DFT results

| Compound | Case | Functional | Result |
|---|---|---|---|
| MnF$_5$²⁻ ion in water solution | square pyramidal, quintet | B3LYP-D4/C-PCM with no outer waters | vibrational ZPE 22.6 kJ mol⁻¹; harmonic frequency ω of the symmetric stretching vibration of the bonds around Mn 512 1/cm; co-ordination number of the manganese centre 5 |
| [CrO$_3$F]⁻(aq) | singlet with a tetrahedral ligand arrangement | B3LYP-D4/C-PCM with no outer waters | vibrational ZPE 31.2 kJ mol⁻¹; co-ordination number of the chromium centre 4 |
| [PbF$_3$]⁻(aq) | three-coordinate pyramidal, singlet | B3LYP-D4/C-PCM with no outer waters | vibrational ZPE 8.2 kJ mol⁻¹; harmonic frequency ω of the symmetric stretching vibration of the bonds around Pb 359 1/cm; co-ordination number of the lead centre 3 |
| aqueous C4H3O5³⁻ | singlet; ligand, in any protonation state: L-malate | B3LYP-D4/C-PCM with no outer waters | vibrational ZPE 188.3 kJ mol⁻¹ |
| aqueous [Au(S2O3)2]³⁻ | linear, singlet, ligand bound by 2 S; ligand, in any protonation state: thiosulfate | B3LYP-D4/C-PCM with no outer waters | vibrational ZPE 75.2 kJ mol⁻¹; co-ordination number of the gold centre 2 |
| [MoF$_6$]3− in water | six-coordinate octahedral, total spin 3/2 | B3LYP-D4/C-PCM with no outer waters | vibrational ZPE 24.1 kJ mol⁻¹; harmonic frequency ω of the symmetric stretching vibration of the bonds around Mo 466 1/cm; co-ordination number of the molybdenum centre 6 |
| aqueous [TaF6]⁻ | octahedral, singlet | B3LYP-D4/C-PCM with no outer waters | vibrational ZPE 30.6 kJ mol⁻¹; harmonic frequency ω of the symmetric stretching vibration of the bonds around Ta 661 1/cm; co-ordination number of the tantalum centre 6 |
| VOF$_5$²⁻ ion in water solution | octahedrally coordinated, singlet spin state | B3LYP-D4/C-PCM with no outer waters | vibrational ZPE 33.5 kJ mol⁻¹; co-ordination number of the vanadium centre 6 |